Simulation summary

According to DFT (r2SCAN), the Sr-Hg compound SrHg5 (P6/mmm, no. 191) has a heat of formation of -0.23 eV atom⁻¹.